DFT results

alpha-quartz silica, C(O)-B(Si), charge +1 | DFT-r2SCAN | net atomic charge from Bader analysis for one O atom 3.2 Å from the center of the defect: -1.61 e | net atomic charge from Bader analysis for one Si atom 3.2 Å from the center of the defect: 3.23 e | net atomic charge from Bader analysis for one Si atom 3.4 Å from the center of the defect: 3.21 e | mean Bader charge per atom for 2 O atoms lying 3.5 Å from the defect center: -1.62 e | net atomic charge from Bader analysis for one Si atom 3.7 Å from the center of the defect: 3.23 e | net atomic charge from Bader analysis for one O atom 3.9 Å from the center of the defect: -1.61 e